When monoclinic Ag$_{2}$BrH$_{6}$IN$_{2}$ (Pm) is calculated with HSE (remark: doubtful: it includes the strain energy of another functional's geometry), the ΔE$_{mix}$ vs. P21/m AgH$_{3}$NBr and P21/m AgH$_{3}$NI is 2.285 meV per atom.